First-principles data

Crystal	Space group	System	Theory	Remark	WF [eV]
MnNiSn	F-43m	(110) surface, 6.1 Å film	r2SCAN+rVV10	-	4.4
(010) CaGePd surface	P21/c, no. 14	film thickness 8.6 Å	PBEsol	-	3.5
titanium disulfide (TiS2)	-	Bi replacing S (BiS) in a sheet, site fraction 1/24	HSE06	doubtful: the cell isn't fully relaxed	5.4
(110) Cu2Mg3Rh surface	P4/mmm, no. 123	film thickness 8.9 Å	HISS	-	4.0
(010) Nb3RuTa2 surface	Cmmm, no. 65	film thickness 20.4 Å	BEEF-vdW	-	4.6
(100) Au2CaSi2 surface	I4/mmm, no. 139	film thickness 12.9 Å	vdW-DF3-opt2	-	4.5
(110) IrSeSn surface	P21/c, no. 14	film thickness 8.6 Å	PBEsol	-	5.1
(100) Al3GaLa surface	I4mm, no. 107	film thickness 6.4 Å	WC	-	4.0
(11-20) AlBaHSn surface	P3m1, no. 156	film thickness 6.9 Å	LDA	doubtful	4.1
(10-10) Ni3PdSc4 surface	R-3m, no. 166	film thickness 6.5 Å	PBEsol	-	3.4
(101) CoHf4P surface	P4/mcc, no. 124	film thickness 8.1 Å	HSE06	-	3.6
(101) AuZr surface	P4/nmm, no. 129	film thickness 12.2 Å	LDA	-	4.8
Sr2Pd2Ag	P4/mbm	(100) surface, 11.1 Å film	r²SCAN	-	2.3
BaLa8Ir4	C2/m	(110) surface, 8.2 Å film	vdW-DF2	-	2.0
(110) Ba2P surface	Fd-3m, no. 227	film thickness 11.6 Å	r²SCAN	-	2.2
(0001) Pd2Sn3 surface	P63/mmc, no. 194	film thickness 19.5 Å	HISS	-	4.0